amorphous phase of In-Ga-Zn-O with 4:2:3 cation stoichiometry, O atom (bonded to 3 In; to 3 In and 1 Zn without the defect; 2.54 Å from the defect) at an O vacancy with one H 2.2 Å away (charge -1; as H on metal; the missing O was bonded to 1 In, 1 Ga and 2 Zn; the metals nearest to the vacant site are Zn at 1.4 Å, Ga at 1.5 Å, Zn at 2.0 Å, In at 2.4 Å and Zn at 3.4 Å); LAK on r2SCAN geometries (remark: such values missed their lab check; a learned potential made the glass; it may ionize in a larger cell; metals trap two of the electrons, and in HSE06 such forms are almost never as stable as charge +1); ¹⁷O quadrupole coupling constant (C_Q): 3.66 MHz
amorphous GaZnO_x (Ga/Zn = 2/1), O atom (bonded to 1 Ga and 2 Zn at 1.82 to 1.92 Å), defect-free, quenched sample 4; HSE06 on r2SCAN geometries (remark: such values missed their lab check; a learned potential made the glass; the sign means little, as η is near 1); ¹⁷O quadrupole coupling constant (C_Q): 4.24 MHz
amorphous phase of In-Ga-Zn-O with 4:1:1 cation stoichiometry, O atom (bonded to 2 In and 2 Ga; 3.60 Å from the defect) at an O vacancy holding two H (charge +2; as one H on metal and a hydroxyl; the missing O was bonded to 3 In and 1 Zn; nearest metals In at 2.1 Å, In at 2.3 Å, Zn at 2.3 Å, In at 2.6 Å and Ga at 3.3 Å); LAK on r2SCAN geometries (remark: such values missed their lab check; a learned potential made the glass); ¹⁷O quadrupole coupling constant (C_Q): -3.56 MHz
amorphous phase of In-Ga-Zn-O with 3:1:1 cation stoichiometry, O atom (bonded to 4 In; 2.86 Å from the defect) at an O vacancy holding one H (charge -1; as H on metal; the missing O was bonded to 2 In, 1 Ga and 1 Zn; nearest metals Zn at 2.0 Å, Ga at 2.1 Å, In at 2.3 Å, In at 2.5 Å and In at 3.2 Å); LAK on r2SCAN geometries (remark: such values missed their lab check; a learned potential made the glass; it may ionize in a larger cell; metals trap two of the electrons, and in HSE06 such forms are almost never as stable as charge +1); ¹⁷O quadrupole coupling constant (C_Q): 1.83 MHz
amorphous In-Ga oxide (In:Ga = 1:1), O atom (bonded to 3 In and 1 Ga; 2.69 Å from the defect) at an O vacancy holding two H (charge +2; as one H on metal and a hydroxyl; the missing O was bonded to 2 In and 1 Ga; nearest metals Ga at 1.8 Å, In at 2.3 Å, In at 2.9 Å, In at 3.7 Å and Ga at 3.7 Å); LAK on r2SCAN geometries (remark: such values missed their lab check; a learned potential made the glass); ¹⁷O quadrupole coupling constant (C_Q): 2.54 MHz
amorphous phase of In-Ga-Zn-O with 1:3:2 cation stoichiometry, O atom (bonded to 1 Ga and 2 Zn; 3.18 Å from the defect) at an O vacancy with one H 3.8 Å away (charge -1; as H on metal; the missing O was bonded to 3 Ga; the metals nearest to the vacant site are Ga at 1.4 Å, In at 2.1 Å, Zn at 2.4 Å, Ga at 3.3 Å and Ga at 3.4 Å); HSE06 on r2SCAN geometries (remark: such values missed their lab check; a learned potential made the glass; metals trap two of the electrons, and in HSE06 such forms are almost never as stable as charge +1); ¹⁷O quadrupole coupling constant (C_Q): 5.93 MHz
amorphous InZnO_x (In/Zn = 1/2), O atom (bonded to 4 Zn; 2.93 Å from the defect) at an O vacancy holding two H (charge +2; as one H on metal and a hydroxyl; the missing O was bonded to 2 In and 2 Zn; nearest metals Zn at 1.9 Å, In at 2.4 Å, Zn at 2.7 Å, In at 2.7 Å and Zn at 3.1 Å); r2SCAN (remark: such values missed their lab check; a learned potential made the glass); ¹⁷O quadrupole coupling constant (C_Q): -3.64 MHz; EFG asymmetry parameter η: 0.74
amorphous InGaO_x (In/Ga = 3/1), O atom (bonded to 4 In; to 3 In without the defect; 2.50 Å from the defect) at an O vacancy holding one H (charge -1; as H on metal; the missing O was bonded to 4 In; nearest metals In at 2.0 Å, In at 2.3 Å, In at 2.3 Å, In at 2.3 Å and In at 3.6 Å); HSE06 on r2SCAN geometries (remark: such values missed their lab check; a learned potential made the glass; it may ionize in a larger cell; metals trap two of the electrons, and in HSE06 such forms are almost never as stable as charge +1); ¹⁷O quadrupole coupling constant (C_Q): -1.96 MHz
amorphous phase of In-Ga-Zn-O with 1:2:1 cation stoichiometry, O atom (bonded to 1 In, 1 Ga and 1 Zn; 3.12 Å from the defect) at interstitial H (charge -1; as H on metal; nearest metals Ga at 1.6 Å, Ga at 2.7 Å, Zn at 2.7 Å, Zn at 3.0 Å and Zn at 3.3 Å); HSE06 on r2SCAN geometries (remark: such values missed their lab check; a learned potential made the glass; usually not the lowest form at this charge); ¹⁷O quadrupole coupling constant (C_Q): 5.09 MHz
amorphous InGaO_x (In/Ga = 1/5), O atom (bonded to 3 Ga at 1.86 to 1.89 Å), defect-free, quenched sample 7; r2SCAN (remark: such values missed their lab check; a learned potential made the glass); ¹⁷O quadrupole coupling constant (C_Q): 4.43 MHz; EFG asymmetry parameter η: 0.47
amorphous In-Zn oxide (In:Zn = 1:1), O atom (bonded to 2 In and 1 Zn at 1.97 to 2.08 Å), defect-free, quenched sample 5; r2SCAN (remark: such values missed their lab check; a learned potential made the glass); ¹⁷O quadrupole coupling constant (C_Q): 2.66 MHz; EFG asymmetry parameter η: 0.13
amorphous phase of In-Ga-Zn-O with 1:1:2 cation stoichiometry, O atom (bonded to 2 In and 2 Zn; 3.69 Å from the defect) at an O vacancy with one H 2.1 Å away (charge -1; as H on metal; the missing O was bonded to 2 Ga and 1 Zn; the metals nearest to the vacant site are Ga at 1.4 Å, Ga at 1.4 Å, Zn at 2.1 Å, In at 3.1 Å and Zn at 3.1 Å); LAK on r2SCAN geometries (remark: such values missed their lab check; a learned potential made the glass; metals trap two of the electrons, and in HSE06 such forms are almost never as stable as charge +1); ¹⁷O quadrupole coupling constant (C_Q): -2.57 MHz